Crystal	Symmetry	Functional	Mixing enthalpy with respect to P42/mnm SnO2 and P42/mnm ZrO2 [meV per atom]
Sn3ZrO8	Immm	LDA	23.77